Task: estimate the DFT (LDA) result for a two-dimensional (2D) nanosheet of Sc3BiSe2Te3S (remark: doubtful).
Answer: CBM depth below vacuum 5.28 eV

Task: estimate the PBE+D3(BJ) result for a two-dimensional (2D) nanosheet of antimony(III) selenide (Pnma, #62) (1 layer).
Answer: hole conductivity effective mass (directional harmonic mean) 0.590 mₑ

Task: estimate the DFT (LDA) result for K3S2O (P3, #143).
Answer: electron effective mass m* 0.38 mₑ

Q: What does DFT-r2SCAN give for Al2GaAs3(100) (I-4m2, #119) (4.0 Å film) (remark: doubtful: it includes the strain energy of another functional's geometry)?
A: The surface energy is 0.66 J/m2.

Q: What does DFT-PBE give for PtPdNa4As4 (C2/m, #12)?
A: The volumetric mass density is 4.947 g cm⁻³, the mean nearest-neighbor separation is 2.735 Å, the unit cell dimension a is 13.61 Å, the b lattice parameter is 5.979 Å, the lattice parameter c is 5.721 Å and the β angle of the conventional unit cell is 90.82 °.

Q: What does SCAN give for ScCsBr2Cl (P4/mmm, #123)?
A: The formation enthalpy is -2.06 eV/atom.

Q: What does DFT-PBE give for a Si-for-As substitution (next to 4 In) in GaIn2As2Sb (P3m1, #156) (1 in 8)?
A: The unit cell dimension a is 4.345 Å, the lattice parameter c is 10.88 Å, the mean dopant-site bond length (CN = 4) is 2.575 Å and the volumetric strain based on volume per atom is -0.973 %.

Task: estimate the PW91 result for the (111) surface of K2S (Fm-3m) (4.3 Å film).
Answer: ionisation energy 3.17 eV

Q: What does r²SCAN+rVV10 give for a neutral missing Ge atom in a sheet of GeSb2Se2Te2 (28-atom cell, from the pure elements) (remark: doubtful: it includes the strain energy of another functional's geometry)?
A: The formation enthalpy is 0.44 eV.

Task: estimate the mBJ result for Zn2CdO3 (R3, #146).
Answer: hole conductivity effective mass (directional harmonic mean) 0.960 mₑ

Task: estimate the WC result for a (10-10) thin film of vanadium monophosphide (about 8 Å thick, with S for the outermost P).
Answer: electronic density of states near the Fermi level (within about 0.2 eV) 0.981 states/eV per atom, spin polarization P close to the Fermi level -0.08 % and highest spin magnetic moment among all atomic sites 0.276 Bohr magnetons

Q: What does DFT-PBEsol give for rutile titania(110) (16.2 Å film)?
A: The CBM depth below vacuum is 5.70 eV.
Experiment gives TiO2 (rutile, P42/mnm) an electron affinity of 3.9 eV (approximate).

Q: What does DFT-PBEsol give for HfZr2N3 (P-3m1)?
A: The electronic density of states near the Fermi level (within about 0.4 eV) is 0.303 states/eV per atom.

Task: estimate the DFT-PBE result for WTaN2(100) (Imm2, #44) (5.8 Å film).
Answer: mean nearest-neighbor separation 2.106 Å, z_max − z_min of the slab's atomic positions 4.210 Å and shortest interatomic contact 2.064 Å

Task: estimate the DFT-r2SCAN result for ThHfSi2O8(100) (I-4m2, #119) (6.9 Å film).
Answer: ionisation energy 7.32 eV

Task: estimate the PBE+D3(BJ) result for TaNb2Se6 (C2/m).
Answer: unit cell dimension a 17.88 Å, b lattice parameter 3.426 Å, lattice parameter c 6.102 Å, volumetric mass density 7.470 g cm⁻³, mean nearest-neighbor separation 2.572 Å and β angle of the conventional unit cell 90.34 °

Q: What does DFT-PBEsol give for C49 titanium disilicide(100) (Cmcm, #63) (3.5 Å film)?
A: The surface energy is 2.36 J/m2.

Task: estimate the r²SCAN+D3(BJ) result for a neutral Se vacancy (site 1 of 3) in SnPt2Se6 (P-3m1) (36-atom cell) (remark: doubtful: the average over energy may be far from the value at the Fermi level itself, and can even change the other way).
Answer: electronic density of states near the Fermi level (within about 0.4 eV) 0.202 states/eV per atom

Q: What does DFT-HSE06 give for the (110) surface of Sb4Se3Te3 (P-1) (7.0 Å film)?
A: The ionisation energy is 5.30 eV.

Task: estimate the r²SCAN+D3(BJ)-ATM result for the (010) surface of Nb2AsP (Imm2) (11.9 Å film).
Answer: work function φ 4.59 eV

Task: estimate the HSE06@PBE result for a (001) film of TeO2 (about 9 Å thick, with Si for the outermost Te).
Answer: calculated Eg (direct) 4.980 eV

Q: What does DFT-PBEsol give for a neutral missing Si atom in willemite-II trisilicon tetranitride (28-atom cell)?
A: The mean outward displacement of first-shell atoms from the defect site is 0.123 Å and the greatest distance moved by any host atom is 0.159 Å.

Q: What does DFT-r2SCAN give for ScBaGeH (P-6m2, #187)?
A: The calculated electronic gap between occupied and empty levels is 0.154 eV.

Task: estimate the DFT-r2SCAN result for a C-for-As substitution (next to 3 In and 3 Sc) in AlInScAs3 (P3m1, #156) (16.7% C).
Answer: electronic density of states near the Fermi level (within about 0.4 eV) 0.304 states/eV per atom